Calculated properties

optB86b-vdW predicts that TlBiO₂Cl₂ in Pmma (spin polarisation off) has a volume of 17.8 Å³/atom.

r²SCAN gives NaHf₄OsBi₂ in I4/mcm a density of 12.50 g/cm³, an energy above competing phases of 99 meV/atom, a cohesive energy of 5.21 eV/atom and a states at Fermi level of 0.47 per eV per atom.

r2SCAN+rVV10, averaged at 300 K gives YGaF₆ in R3̄ a mean hole mass of 10.20 mₑ.

r2SCAN gives a 4H-SiC sample with 10^20.68 aluminum impurity atoms per cubic centimeter, grown at an anion share of 1 and a temperature of 2200 °C a log10 of the holes per cm³ of 20.68, a log10 of the compensating charge per cm³ of 17.24, a log10 of the solubility per cm³ of 20.65 and a supersaturation of 0.0285 eV.